DFT results

SrAl₄ in I4/mmm, No. 139, point defect Ca_{Sr}, 1 of 5 replaced by DFT-PBE => lattice constant a 4.440 angstrom, length of lattice vector c 11.27 angstrom, average distance from the dopant site to its 16 nearest neighbors 3.484 angstrom, lattice volume change on a per-atom basis -1.009 %
α-Ge(111) surface, 13.1 Å film with H-terminated surfaces by DFT-PBE => calculated direct band gap 0.491 eV
Tl₂BrCl in P4/mmm, No. 123 by DFT-PBE => calculated E_gap 1.94 eV
Ge₃Si₃N₈ in Pm, No. 6, point defect C_{N} (site 1 of 8), 6.25% C doping by HSEsol => calculated energy of the lowest unoccupied state relative to the highest occupied state 1.923 eV, cell spin magnetic moment 1 μ_B, largest local magnetic moment (spin contribution) 0.394 μ_B